compound & symmetry & functional & remark & formation energy [eV per atom] \\
\hline
Hf₃GeC & No. 63 & optB88-vdW & doubtful: it includes the strain energy of another functional's geometry & -0.8 \\
TiNbAl₄ & No. 38 & r2SCAN+SOC & - & -0.4 \\